DFT results

Pt(111)/w-Al<sub>0.67</sub>Sc<sub>0.33</sub>N(0001)/Pt(111) capacitor in short circuit, 8 cation planes thick, ordered alloy with zigzag chains of the rarer cation, fcc Pt strained to fit the film, single domain, with In in place of all the outermost cations at its top interface, polarized away from the top interface / PBEsol on r²SCAN+rVV10 geometries (remark: not checked against measurements; an interface reacted) / shift in the top-electrode electron injection barrier, referenced to the stoichiometric interface: 0.54 eV
short-circuited W(110)/HfO<sub>2</sub>(001)/W(110) capacitor with a polar Pca2_1 film, 8 cation planes thick, bcc W strained to fit the film, abrupt single-domain model, polarization counted from cubic fluorite, with 1/2 N added for each outermost cation at its top interface, polarized toward the top interface / r²SCAN+rVV10 (remark: not checked against measurements) / shift in the top-electrode electron injection barrier, referenced to the stoichiometric interface: -0.39 eV